DFT results

Q: What does r2SCAN meta-GGA give for ordered Mg₀.₅Cd₀.₅GeP₂ (#82)?
A: The hole eff. mass (directional harmonic avg.) is 0.285 m_e.

Task: estimate the DFT (PBEsol) result for TiAuGa (#216) (remark: doubtful).
Answer: hole eff. mass (directional harmonic avg.) 0.923 m_e

Task: estimate the HSE12+SOC result for AlInWO₆ (#149).
Answer: hole eff. mass (directional harmonic avg.) 0.925 m_e, G_VRH 142.3 GPa, E_VRH 359.4 GPa, highest Γ-point phonon frequency of the simulation cell 883.1 cm-1, mixing energy relative to Al₂WO₆ and In₂WO₆ in the P3̄1m structure 40.67 meV/atom and Poisson's ratio (Voigt–Reuss–Hill average) 0.263

Task: estimate the r2SCAN meta-GGA result for LiH₃SO (#12) (remark: doubtful).
Answer: hole eff. mass (directional harmonic avg.) 1.684 m_e

Task: estimate the r2SCAN+D3(BJ)-ATM result for NaAg₂ScCl₆ (#148) (remark: doubtful).
Answer: hole eff. mass (directional harmonic avg.) 2.400 m_e

Task: estimate the r2SCAN meta-GGA result for ordered In₀.₂Ga₀.₄Al₀.₄As (#8).
Answer: hole eff. mass (directional harmonic avg.) 0.194 m_e

Task: estimate the r2SCAN+D3(BJ)-ATM result for La2ScAlO6 (P-6m2).
Answer: hole eff. mass (directional harmonic avg.) 1.515 m_e

Task: estimate the vdW-DF3-opt2 result for RhAlCl₆ (#5) (remark: doubtful).
Answer: hole eff. mass (directional harmonic avg.) 2.652 m_e

Q: What does r2SCAN meta-GGA give for MgCd3S2Se2 (R3m)?
A: The hole eff. mass (directional harmonic avg.) is 0.384 m_e.

Q: What does DFT-LDA give for GaTaO₄ (#65)?
A: The hole eff. mass (directional harmonic avg.) is 1.707 m_e, the G_VRH is 105.7 GPa, the E_VRH is 274.6 GPa, the Poisson's ratio (Voigt–Reuss–Hill average) is 0.299 and the aggregate compressional wave velocity V_P is 6.721 km/s.

Q: What does AK13 give for BaMgB₂O₅ (#5) (remark: doubtful)?
A: The hole eff. mass (directional harmonic avg.) is 3.453 m_e.

Q: What does TASK give for Zr₂SnS₆ (#12)?
A: The hole eff. mass (directional harmonic avg.) is 1.021 m_e.

Task: estimate the DFT-LDA result for BeInAlSe₂S₂ (#5).
Answer: hole eff. mass (directional harmonic avg.) 0.474 m_e and mixing energy relative to BeInAlSe₄ and BeInAlS₄ in the I4̄ structure 4.165 meV/atom

Q: What does DFT (PBEsol) give for ordered LiTlS₀.₅Te₁.₅ (#5)?
A: The hole eff. mass (directional harmonic avg.) is 0.214 m_e, the G_VRH is 10.39 GPa, the E_VRH is 27.56 GPa, the Poisson's ratio (Voigt–Reuss–Hill average) is 0.327 and the aggregate compressional wave velocity V_P is 2.658 km/s.

Task: estimate the DFT (PBEsol) result for MgBeZnSe₃ (#156).
Answer: hole eff. mass (directional harmonic avg.) 0.334 m_e, G_VRH 24.04 GPa, E_VRH 63.71 GPa, elastic stiffness constant C11 96.30 GPa and elastic stiffness constant C12 40.25 GPa

Q: What does DFT (PBEsol) give for Fr₂MoOI₅ (#107) (remark: not the ground state; doubtful: the gap is so narrow that the bands may be inverted)?
A: The hole eff. mass (directional harmonic avg.) is 2.130 m_e.

Task: estimate the DFT (PBEsol) result for ordered CaSn₀.₅Ge₀.₅P₂ (#82).
Answer: hole eff. mass (directional harmonic avg.) 0.362 m_e

Q: What does DFT (PBEsol) give for Zn₂SnSe₄ (#111)?
A: The hole eff. mass (directional harmonic avg.) is 0.194 m_e, the G_VRH is 23.33 GPa, the E_VRH is 59.12 GPa, the elastic stiffness constant C11 is 59.96 GPa, the elastic stiffness constant C12 is 28.12 GPa and the elastic stiffness constant C13 is 35.58 GPa.

Task: estimate the r2SCAN+SOC result for Ca₄N₂HI (#166).
Answer: hole eff. mass (directional harmonic avg.) 0.516 m_e

Q: What does rMS-RPBEl give for Ag₃NbS₃Se (#160)?
A: The hole eff. mass (directional harmonic avg.) is 0.757 m_e.

Q: What does DFT-LDA give for ordered Na₁.₂₅Li₀.₇₅O (#215) (remark: doubtful)?
A: The hole eff. mass (directional harmonic avg.) is 1.553 m_e.

Q: What does HLE16 give for B₂CTe (#122)?
A: The hole eff. mass (directional harmonic avg.) is 0.426 m_e.

Q: What does r2SCAN meta-GGA give for Ca₃LaY₃O₉ (#146) (remark: doubtful)?
A: The hole eff. mass (directional harmonic avg.) is 2.300 m_e.

Q: What does MS2 give for NaAlSeS (#5)?
A: The hole eff. mass (directional harmonic avg.) is 1.673 m_e.

Task: estimate the DFT (PBEsol) result for LuScNb₂O₈ (#119).
Answer: hole eff. mass (directional harmonic avg.) 1.388 m_e

Task: estimate the DFT-LDA result for CaGe4O9 (C2) (remark: doubtful).
Answer: hole eff. mass (directional harmonic avg.) 4.102 m_e

Task: estimate the vdW-DF-cx result for LaSbO₄ (#65).
Answer: hole eff. mass (directional harmonic avg.) 1.066 m_e

Q: What does DFT-LDA give for Cs4Au2SbAs (Amm2)?
A: The hole eff. mass (directional harmonic avg.) is 0.874 m_e.

Task: estimate the r2SCAN meta-GGA result for RbLiCd₃O₄ (#8) (remark: doubtful: two programs disagree under PBEsol).
Answer: hole eff. mass (directional harmonic avg.) 0.940 m_e

Task: estimate the LMBJ result for SrPbS2O8 (P-3m1).
Answer: hole eff. mass (directional harmonic avg.) 1.814 m_e

Task: estimate the r2SCAN meta-GGA result for LiAgAl₂Te₃Se (#8) (remark: doubtful).
Answer: hole eff. mass (directional harmonic avg.) 0.608 m_e

Task: estimate the DFT (PBEsol) result for Na3GaP2O8 (C2/m).
Answer: hole eff. mass (directional harmonic avg.) 1.891 m_e, G_VRH 46.46 GPa, E_VRH 118.1 GPa, Poisson's ratio (Voigt–Reuss–Hill average) 0.271 and aggregate compressional wave velocity V_P 6.505 km/s